Within r²SCAN+rVV10, ordinary Al–O bond in the vicinity of the interface of amorphous Al2O3 on amorphous InGaZnO4 (0.8 Å into the amorphous Al2O3 from interface 2, total charge 0, reaction: Al-O + H2 → Al-H + H-O) (remark: one path at one site in one model; not checked against measurements) is found to have a ΔEIS vs. neutral site + H2(g) of 0.57 eV and an energy of the final state with respect to the neutral site plus free H2 of 1.13 eV.

Within HSE06 hybrid DFT, a regular Hf-O bond near the interface of monoclinic HfO2(001) on amorphous SiO2 (0.3 Å into the monoclinic HfO2 from interface 1, total charge 0, reaction: Hf-O + H2 → Hf-H + H-O) (remark: one path at one site in one model; not checked against measurements) is found to have a ΔEIS vs. neutral site + H2(g) of 0.10 eV, an apparent activation energy relative to the separated neutral site and gas-phase H2 of 1.77 eV and an energy of the final state with respect to the neutral site plus free H2 of 1.16 eV.